Simulation summary

| Crystal | System | Functional | Remark | Result |
|---|---|---|---|---|
| TiO2:Al (rutile, 2 Al_Ti + 1 V_O in 8 f.u.) | lowest arrangement found, (001) film at 0% biaxial strain, space group Cm, the ideal rutile cell's axes a ≤ b, single domain at 0 K and fixed strain | DFT (PBEsol) | the same calculation in r2SCAN+rVV10 missed its lab check; undoped rutile TiO2 comes out much too soft | ⟨εs⟩ 45.3; static k value in the film thickness direction 77.7; static dielectric constant ε0 in the a direction 29.2; εb(0) 29.2; c-axis static dielectric constant 77.7 |
| HfO2:Sn (Pca2₁, Sn on 6.25% of cation sites) | (111) film at +2% biaxial strain, one quasi-random Hf30Sn2O64 cell | DFT (r2SCAN) | not checked against measurements | εr^S (static, mean) 24.2; ε⊥ (static, normal to the film plane, fixed strain) 22.2; mean high-frequency relative permittivity 4.67; clamped static relative permittivity along a (long axis) 19.3; static dielectric constant along b at fixed strain 26.5; polar-axis (c) static dielectric constant, strain-clamped 26.8 |
| polar orthorhombic (Pca21) Hf0.5Zr0.5O2 with La on 6.25% of the cation sites and compensating vacancies on 1.56% of the O sites | (001) film at -2% biaxial strain, one quasi-random Hf15Zr15La2O63 cell | DFT (LDA) | not checked against measurements | εr^S (static, mean) 23.0; ε⊥ (static, normal to the film plane, fixed strain) 26.0; mean high-frequency relative permittivity 5.31; clamped static relative permittivity along a (long axis) 19.7; static dielectric constant along b at fixed strain 23.4; polar-axis (c) static dielectric constant, strain-clamped 26.0 |
| polar orthorhombic (Pca21) Hf0.5Zr0.5O2 with uncompensated vacancies on 1.56% of the O sites | (001) film at +2% biaxial strain, one quasi-random Hf16Zr16O63 cell | DFT (PBEsol) | not checked against measurements | εr^S (static, mean) 26.7; ε⊥ (static, normal to the film plane, fixed strain) 26.6; mean high-frequency relative permittivity 5.56; clamped static relative permittivity along a (long axis) 22.9; static dielectric constant along b at fixed strain 30.5; polar-axis (c) static dielectric constant, strain-clamped 26.6 |